## Sc4FeRu3 [I4/mmm]
DFT (r2SCAN) results
electric field gradient (EFG) Vzz at scandium nuclei: -0.71 ×10²¹ V/m²
asymmetry parameter of the electric field gradient at Sc: 0.80
unsigned quadrupole coupling constant (QCC) of Sc: 3.80 MHz
highest nuclear quadrupole resonance frequency of scandium: 0.759 MHz
electric field gradient (EFG) Vzz at iron nuclei: -7.79 ×10²¹ V/m²
asymmetry parameter of the electric field gradient at Fe: 0.04

## MgAg4Sb2 [R-3m]
DFT (r2SCAN) results
average Bader charge of Mg: 1.58 e
average Bader charge of Ag: -0.02 e
average Bader charge of Sb: -0.76 e

## alpha-TeI [P-1]
hybrid DFT (HSE06) results
calculated energy band gap: 1.43 eV
experiment: optical gap 1.32 eV (α, single crystal, 300 K, allowed transition, optical absorption)

## Rb6AuI2Br3 [C2/m]
r²SCAN+rVV10 results
avg. Bader vol. (Rb): 30.1 Å3
avg. Bader vol. (Au): 55.1 Å3
avg. Bader vol. (I): 61.8 Å3
avg. Bader vol. (Br): 49.7 Å3